Q: What does r2SCAN give for NaCl (table salt)?
A: The hole eff. mass (directional harmonic avg.) is 1.328 mₑ and the melting point is 1058 K.
When NaCl (Fm-3m) is measured, the melting point is 801 °C (approximate).

Task: estimate the WC result for Cs2PbCdCl6 (P4/mmm) (+1% biaxial strain in the (001) plane).
Answer: hole eff. mass (directional harmonic avg.) 0.257 mₑ

Task: estimate the PBE result for Bi2Se3 (bismuth triselenide) (Pnma, No. 62) (remark: doubtful).
Answer: hole eff. mass (directional harmonic avg.) 0.324 mₑ
In the lab, Bi2Se3 (R-3m) shows a hole mass of 0.12 m_e.

Q: What does PBEsol give for BiOBr (bismuthyl bromide) (Pnma, No. 62) ((001) biaxial strain, ε = +1.5%)?
A: The hole eff. mass (directional harmonic avg.) is 1.048 mₑ, the strain energy is 2.560 meV atom⁻¹ and the average in-plane normal stress (+ tensile, − compressive) is 1.227 GPa.